DFT results

Q: What does r2SCAN+rVV10 give for the band of the antisymmetric C-H stretch of CH3 bonded to N (the lower in wavenumber of 2 such; 2 modes per cell) at the reacting site after the step Al-O-H* + Hf(NMe2)4 → Al-O-Hf(NMe2)3* + HNMe2 (earlier: AlMe3 monomer binds at O-H and loses Me as CH4, then H2O replaces the grafted group's Me with OH, releasing CH4 (twice)) on OH-terminated α-cristobalite SiO2(101) with 4.9 single Si-OH groups per nm² (1.6 nm² supercell) (remark: the product may have lower forms)?
A: The average bond length for the stretching mode is 1.101 Å and the longitudinal Cartesian force constant between the bonded atoms is 27.3 eV/Å².